Simulation summary

r2SCAN run on Fe2Ir3B [P63/mmc] finished: average volume per atom = 12.4 Å³/atom
G0W0@r2SCAN run on Ca9SiSb2N2 [P-3m1], start: r²SCAN finished: smallest vertical quasi-particle gap at the G₀W₀ level with an r²SCAN reference = 1.32 eV, r2SCAN-based G0W0 direct–fundamental gap difference = 0.43 eV
r2SCAN+U run on Cu8Fe4Sc4Sn2O21 [P1] finished: mass density = 5.23 g/cc, E_hull (compound itself excluded from the hull) = 55 meV/atom
r2SCAN run on LiTmTa5 [P4mm] (remark: 4f moments left out) finished: total magnetic moment per atom = 0.00 μB per atom
r2SCAN+rVV10 run on YPd3Bi3 [Cmcm] finished: total magnetic moment per atom = 0.00 μB per atom
r2SCAN+U run on Fr2BiCu3F11 [Pm] (remark: the magnetic order is undecided) finished: total magnetic moment per atom = 0.00 μB per atom
r2SCAN run on Ba3GaTiN4 [Pnna] finished: enthalpy of formation = -0.97 eV atom⁻¹
r2SCAN run on TaW2N5 [P21/c] finished: mass density = 11.98 g/cc, E_hull (compound itself excluded from the hull) = 40 meV/atom, cohesion energy = 6.72 eV atom⁻¹
r2SCAN+DMFT at 600 K with a fixed double counting run on Co2Al [Pnma], double counting: fixed, bands: r2scan, kelvin: 600 finished: magnetic-ion share of the DMFT DOS at the gap edge where that share is smaller (0 if gapless or if a wide band sets the gap) = 0.00 %
r2SCAN run on YMnFeB2 [I-4m2] finished: average volume per atom = 12.3 Å³/atom
r2SCAN+rVV10 run on Sn3Bi2 [C2/c] finished: average volume per atom = 36.2 Å³/atom
r2SCAN+rVV10 run on ZrAg4As3 [P2_1/m] finished: total magnetic moment per atom = 0.00 μB per atom